Simulation summary

r²SCAN+rVV10 predicts that the reaction Zn-O + H2O → Zn-OH + H-O of one molecule with one Zn-O bond in a-Zn2SiO4 (at one 2.09 Å bond picked for a low product, with the attacked Zn bonded to 4 O, and the leaving O to 1 Si and 2 Zn at angles of 97° and 137° to the bond, at the transition state) (remark: a learned potential made the glass; a higher saddle may lie on the way) has a r(Zn_attacked–O_leaving) of 2.89 Å, a Zn···O separation of the attacked centre and the guest molecule's O of 1.92 Å, an interatomic distance between the reacting molecule's O and the migrating H of 1.34 Å and a distance of the transferred hydrogen atom from the leaving oxygen atom of 1.11 Å.
r²SCAN gives H_O (one H on an O site) in amorphous In-Ga-Zn oxide with In:Ga:Zn = 2:1:3 (remark: a learned potential made the glass; not checked against measurements; in r2SCAN it would probably ionise first at some sites) a σ(E_a,min) over sites for a single metal-to-metal H hop, q = +1 of 0.77 eV and a σ_sites of the minimum single-hop barrier for H moving from a metal to a hydroxyl, q = +1 of 0.30 eV.
HSE predicts that a Zn substitutional on W in 2H-tungsten disulphide (P63/mmc) (with the pure elements as reservoirs) (remark: a hybrid suits this metal reservoir poorly; not checked against measurements) has a ΔE_f(q = 0) with the Fermi energy at the VBM of 5.42 eV.
rev-vdW-DF2 gives H* on Mo(110) with 9.1 pre-adsorbed H* per nm² (1.75 nm² cell) (remark: this method missed its lab check on clean surfaces; the clean surface's cell may differ in width) a weakening of adsorption relative to the clean surface (positive if weaker) of -0.04 eV.
transition-state theory on ωB97M-V//r²SCAN+rVV10 predicts that the reaction Zr(NMe2)4 → Zr(NMe2)3* + NMe2* (Zr(NMe2)4 = tetrakis(dimethylamido)zirconium) at a full inhibitor layer of (dimethylamino)trimethylsilane (bound by SiMe3(NMe2) + H* → SiC3H9* + C2H7N; 3.0 per nm²) on hydroxylated monoclinic ZrO2(-111), with 4.5 bridging OH per nm² (1.33 nm² cell, gas at 10 Pa) (remark: not checked against measurements; a higher saddle may lie on the way; from a constrained structure, not a true saddle; other bonds change too; with estimated vibrations) has a log10(k_−1/s⁻¹) for the reverse step at 250 °C of -4.0.
DLPNO-CCSD(T)/CBS//B3LYP-D4 plus ωB97M-V/SMD solvation predicts that the aqueous cleavage of the In-N bond of [In(OH)3-NH2]⁻ (a cluster model of InN in an alkali) by F⁻ (3 further explicit waters, etchant at 1 mol/L, a path on which the metal first binds the new group) (remark: this method missed its lab check; continuum solvation is poor at so high a charge; the metal has fewer neighbors than in many solids, so may react far more easily than its film; the metal may hold too few waters; ωB97M-V's barriers on metals are below measured ones) has an activation free energy at 25 °C (largest rise from the reactants or any earlier minimum) of 25.7 kJ mol⁻¹ and a log10 of the per-bond transition state theory rate in s⁻¹ at 25 °C in 1 M etchant of 8.3.
r²SCAN predicts that Mo at the coincidence boundary between Ru (0001) and trigonal α-quartz SiO2 (0001) terminated by O (one solute atom per 0.82 nm², matched at 13:4 surface cells, rotated by 13.9°, SiO2 strained by -0.9% and -0.9%) (remark: this method missed its lab check; an idealized interface, with no sites tried inside the SiO2; the fracture surfaces are metastable; the bare oxygen-rich face may have a lower form) has a ΔW_sep per solute atom (Rice-Wang), solute on the Ru fracture surface, negative for embrittlement of 0.84 eV and a change in work of separation per unit area (solute on the Ru fracture surface) of 0.16 J/m2.
r²SCAN-D4//ωB97X-D3(BJ) gives the gas-phase dissociative electron attachment e⁻ + TaO(OMe) → TaO + OCH3⁻ (remark: not checked against measurements) a thermodynamic energy threshold E_thr at 0 K of 3.25 eV.
rev-vdW-DF2 predicts that the reaction Me-amd* + O* → CH3NC(CH3)NCH2* + OH* on Ru(10-11) (Me-amd: N,N'-dimethylacetamidinate) (remark: this method missed its lab check) has an E_act vs. separately adsorbed reactants of 1.49 eV.
detailed balance with unit sticking on rev-vdW-DF2 predicts that Ru(CO)5 adsorbed on Ru/Si-terminated CsCl-type RuSi(110) (remark: this method missed its lab check on binding energies) has a desorption rate constant at 200 °C, log10(k/s⁻¹) of -2.9, a desorption rate constant at 300 °C, log10(k/s⁻¹) of 0.8 and a desorption rate constant at 400 °C, log10(k/s⁻¹) of 3.3.
LAK on r²SCAN geometries predicts that an O atom (bonded to 1 In, 1 Ga and 2 Zn; 3.17 Å from the defect) at interstitial H (charge -1; as a hydroxyl; nearest metals Ga at 2.6 Å, Zn at 2.6 Å, Zn at 2.8 Å, In at 2.9 Å and In at 3.1 Å) in amorphous InGaZnO4 (remark: such values missed their lab check; a learned potential made the glass; metals trap two of the electrons, and in HSE06 such forms are almost never as stable as charge +1) has a ¹⁷O NMR quadrupolar coupling parameter C_Q of -2.32 MHz.
ωB97M-V/SMD//B3LYP-D4 with 12 explicit outer waters predicts that the aqueous-phase ligand exchange between [As(OH)3] and C3H4O4 yielding [As(C3H3O4)(OH)2] + H2O (ligand, in any protonation state: malonate) (remark: not checked against measurements, and ωB97M-V/SMD's mean absolute error on binding constants is 1.8 log units; a structure keeps a stray imaginary mode) has a logarithm of the equilibrium constant (log_10 K) at 25 °C of -1.6 and a standard Gibbs free energy change for the reaction at 25 °C of 8.9 kJ mol⁻¹.
r²SCAN+SOC predicts that orthorhombic ScRhSi (Pnma) (r2SCAN structure, axes b < a < c) has a ρλ along the a axis at constant λ of 35.4 ×10⁻¹⁶ Ω m², a resistivity–mean free path product for transport along b, constant-λ approximation of 18.8 ×10⁻¹⁶ Ω m², a c-axis ρ₀λ figure of merit in the constant-mean-free-path approximation of 28.0 ×10⁻¹⁶ Ω m² and a resistivity-mean free path product ρλ in the constant-λ approximation (from the orientationally averaged conductivity) of 25.6 ×10⁻¹⁶ Ω m².
rev-vdW-DF2 gives H2O adsorbed on Al-terminated RuAl(100) (remark: this method missed its lab check) a ΔE_ads (negative for stable adsorption) of -0.60 eV.
one-shot HSE06 on r²SCAN+rVV10 orbitals and geometries predicts that a freestanding ZrO2 membrane with (-111) faces and 6 cation layers, derived from the monoclinic P21/c polymorph (bare, doped with 1 La for Zr and 1 interstitial H per 44 Å² cell, dopants in the second cation layer) (remark: not checked against measurements) has a solution energy E_sol referenced to h-La2O3, H2O and m-ZrO2 of 0.823 eV per La.
LDA gives polar Pca2₁ Hf0.5Zr0.5O2 containing B on 12.5% of cation sites together with compensating O-site vacancies on 3.12% of O sites (stress-free, one quasi-random Hf14Zr14B4O62 cell) (remark: not checked against measurements) a ⟨ε_∞⟩ of 4.93.
r²SCAN-D4//ωB97X-D3(BJ) gives the electron-induced heterolytic cleavage MoO2F2 → MoOF2⁺ + O⁻ in the gas phase (remark: not checked against measurements) a thermodynamic energy threshold E_thr at 0 K of 14.52 eV.
dielectric-dependent range-separated hybrid r²SCAN predicts that Mo on W's site beside O on Se's site in free-standing monolayer 2H-WSe2 has a most stable charge state for E_F at midgap of 0.00 e, a most positive stable charge state of 0.00 e and a most negative stable charge state of -1 e.
PBE0-D3(BJ)/SMD//B3LYP-D4 gives the aqueous oxidation of the Si-Si bond of Si(SiH3)(PH2)(OH)-SiH3 (a cluster model of silicon with phosphorus) by H2O2 (3 further explicit waters, etchant at 1 mol/L, an alternative to the lowest path found, multistep oxidation) (remark: this method missed its lab check) an activation free energy at 25 °C (largest rise from the reactants or any earlier minimum) of 99.6 kJ mol⁻¹.
PBE0-D3(BJ)/SMD//B3LYP-D4 gives aqueous-phase rupture of the Ge–O linkage in Ge(OH)3-OSiH3, a cluster mimicking the oxide on SiGe, by HF in the presence of H3O⁺ (3 further explicit waters, etchant at 1 mol/L, its parts already together, associative path) (remark: this method missed its lab check) a Gibbs free energy of association of the separated reactants into the reactant complex at 25 °C of 22.1 kJ mol⁻¹, a relative Gibbs energy of TS1 (Ge-F bond forming and H transfer, 25 °C, separated reactants taken as zero) of 40.8 kJ mol⁻¹, a ΔG for forming the first intermediate, an adduct, from the separate reactants at 25 °C of 31.8 kJ mol⁻¹, a free energy of intermediate 2 (an adduct) with respect to the isolated reactants at 25 °C of 24.6 kJ mol⁻¹, a Gibbs free energy of TS3 (Ge-O bond cleavage) relative to the separated reactants at 25 °C of 28.6 kJ mol⁻¹ and a Gibbs free energy change from the separated reactants to the product complex at 25 °C of 22.7 kJ mol⁻¹.
LDA predicts that polar o-ZrO2 co-doped with cation-site La (6.25%) and anion-site H (3.12%) (stress-free, one quasi-random Zr30La2O62H2 cell, single domain, axis 1 the long one and 3 along the polarization as counted from fluorite) (remark: not checked against measurements) has a piezoelectric tensor component e33 of -1.78 C/m2, a piezoelectric tensor component e31 of -1.20 C/m2, a piezoelectric tensor component e32 of -1.62 C/m2, a piezoelectric tensor component e15 of -0.17 C/m2 and a piezoelectric tensor component e24 of 0.68 C/m2.
PBEsol on r²SCAN+rVV10 geometries gives a free-standing (010) film of 2 cation layers cut from polar orthorhombic (Pmn21) HfO2 (indexed on a 3.4 × 5.1 × 3.8 Å cell, bare) (remark: not checked against measurements) a surface energy per unit area (mean of both faces) of 0.86 J/m2, an energy measured from that of the bulk P21/c monoclinic structure of 811.2 meV per cation, a relative energy of the parent bulk polymorph, referenced to bulk monoclinic P21/c of 115.1 meV per cation and a magnitude of the vacuum potential step across the slab of 0.00 eV.
PBEsol ΔSCF on HSE06 geometries gives an O atom (bonded to 4 In at 2.13 to 2.34 Å; 1.0 Å into the amorphous In2O3 from the interface) in a stack of a-HfO2/a-In2O3 stack (remark: atoms' shifts narrowly missed their lab check; one small model of the interface) a ΔBE(O 1s) vs. the amorphous In2O3 interior mean of 0.04 eV, an initial-state component of the oxygen 1s chemical shift from the mean peak position inside the amorphous In2O3 of 0.15 eV and an O 1s final-state shift vs. the mean BE inside the a-In2O3 layer of -0.11 eV.
r²SCAN predicts that B at the coincidence-lattice interface between Rh(111) and Si-terminated 3C-SiC(111) (one solute atom per 0.75 nm², matched at 4:3 surface cells, rotated by 30°, SiC strained by 0.7% and 0.7%) (remark: this method missed its lab check; an idealized interface, with no sites tried inside the SiC; a lower, rearranged form isn't counted; the conductor would break within itself first) has a ΔW_sep per solute atom (Rice-Wang), solute on the Rh fracture surface, negative for embrittlement of -0.02 eV and a change in work of separation per unit area (solute on the Rh fracture surface) of 0.00 J/m2.